Calculated properties

The (10-17) surface of AgAu3Bi2 (R-3m) was studied in r2SCAN+rVV10, where its vacuum work function equals 4.43 eV. The (112) surface of orthorhombic Mn2B was studied in r²SCAN, where its vacuum work function equals 4.18 eV. The (101) surface of MnPtB (No. 63) was studied in r²SCAN, where its vacuum work function equals 4.89 eV. The (0001) surface of Bi3Se4 (No. 166) was studied in r2SCAN+rVV10, where its vacuum work function equals 4.67 eV. Within r2SCAN+rVV10, the (100) surface of Cs6TaO4 (No. 20) is found to have a vacuum work function of 1.91 eV. The (331) surface of TiWRe2 (No. 225) was studied in GGA-PBEsol, where its vacuum work function equals 4.46 eV. Within r²SCAN, the (010) surface of ZrSb (No. 63) is found to have a vacuum work function of 3.99 eV. Within r²SCAN, the (31-1) surface of Fe8Ga (No. 12) is found to have a vacuum work function of 3.92 eV.